Q: What does r²SCAN give for S diffusion within the Σ5 symmetric tilt grain boundary with (210) boundary plane and [001] tilt axis in fcc Ag (remark: this method missed its lab check; may depend on the cell's width)?
A: The excess energy of the S_Ag–V_Ag defect complex over the most favorable S state there is 0.12 eV.